DFT results

| Crystal | Symmetry | Case | Functional | Remark | Result |
|---|---|---|---|---|---|
| diamond cubic Si | Fd-3m | Er on Si's site | r2SCAN with HSE06 band edges | not converged with the cell's size; a charge may not be stable; unreliable, as a larger cell changes the relaxation energy greatly; this method missed its lab check on levels | average phonon energy for hole capture in charge state -1 24 meV |
| zinc-blende GeSi | - | Pt<sub>Si</sub> defect | r2SCAN with HSE06 band edges | unreliable, as a larger cell changes the relaxation energy greatly | average phonon energy for electron capture in charge state +1 25 meV |